compound	space group	system	method	E_surf [J/m2]
Ta₅Mn₄Ru(001) surface	P4/mmm, #123	NM calculation	r2SCAN	2.77
MnFe₃Si₄(022̄1) surface	R3, #146	-	r2SCAN	2.05
hexagonal YGaO₃(213̄0) surface	P6₃cm, #185	-	r2SCAN	1.02
Co₈N(100) surface	Fm3̄m, #225	-	r2SCAN	2.08